GGA-PBEsol gives TaMo3N4 [P-3m1] an E_f of -0.7 eV atom⁻¹.

HSE gives K2NaIBr2 [Immm] an E_f of -1.8 eV atom⁻¹.